Computed values

Compound	Space group	System	Method	3rd-order/2nd-order force ratio in percent for thermal displacements with classical statistics	Four-phonon percentage of the total scattering rate of heat-carrying phonons	Coherence contribution to lattice thermal conductivity in percent
La2ScSbO7	Imma	600 K	DFT-r2SCAN	20	22	33
beta-GaS	P63/mmc	at 300 K	r2SCAN+rVV10	16	11	0.00
SrCaMgBi2	Cmc2_1	600 K	r2SCAN+rVV10	27	20	13
Ag2CdSnTe3S	Cm	300 K	r2SCAN+rVV10	25	29	13
Lu3ScO6	R-3	300 K	DFT-r2SCAN	14	3	3
Ba2CrWO6	I4/mmm	300 K	r2SCAN+U	16	11	5
ZnGa4As4S	R3m	at 300 K	DFT-r2SCAN	17	9	1
X1-LSO	-	300 K	DFT-r2SCAN	13	8	10